DFT results

With LAK on r2SCAN geometries, we obtain for an O atom (bonded to 3 In and 1 Zn at 1.98 to 2.23 Å) in InGaZnO4 (amorphous, low density, 5.24 g/cm³) (defect-free quenched configuration #1) (remark: such values missed their lab check; a learned potential made the glass) a ¹⁷O C_Q of -2.15 MHz.